DFT results

Crystal	Symmetry	System	Theory	Density of states N(E) averaged over approximately EF ± 0.2 eV [states/eV per atom]
monoclinic SnPd₆Mg₅	#10	(001)-oriented surface, 13.2 Å thick film	r2SCAN meta-GGA	0.382
tetragonal Nb₅Ta₄	#139	(100)-oriented surface, 14.7 Å thick film	HSE06 hybrid DFT	0.819